Simulation summary

1. ScSbO₄ (I4₁md, #109), V_Sb (q = 0), 24-atom supercell: HSE06 (remark: doubtful) calculated max. energy gap near E_F 1.582 eV
2. ordered Ta₀.₅Nb₀.₅W₇ (Cmmm, #65): PBEsol average DOS within approximately ±0.4 eV of the Fermi level 0.422 states/eV per atom